- MgZnGe$_2$O$_6$ in C2/c, absolute temperature 600 K: r²SCAN cubic-to-harmonic force ratio in percent at classical thermal displacements 21, Γ$_{4ph}$ as a percentage of Γ$_{total}$ for heat-carrying phonons 16, coherence contribution to lattice thermal conductivity in percent 22
- strontium silver oxide (Sr$_5$Ag$_2$O$_8$) in I4/mmm, absolute temperature 300 K: r²SCAN cubic-to-harmonic force ratio in percent at classical thermal displacements 18, Γ$_{4ph}$ as a percentage of Γ$_{total}$ for heat-carrying phonons 9, coherence contribution to lattice thermal conductivity in percent 9
- terbium copper tin sulfide (Tb$_3$CuSnS$_7$) in P6$_3$, absolute temperature 300 K: r²SCAN cubic-to-harmonic force ratio in percent at classical thermal displacements 19, Γ$_{4ph}$ as a percentage of Γ$_{total}$ for heat-carrying phonons 10, coherence contribution to lattice thermal conductivity in percent 15
- Ba$_2$TeS in P6$_3$/mmc, absolute temperature 300 K: r2SCAN+rVV10 cubic-to-harmonic force ratio in percent at classical thermal displacements 21, Γ$_{4ph}$ as a percentage of Γ$_{total}$ for heat-carrying phonons 8, coherence contribution to lattice thermal conductivity in percent 3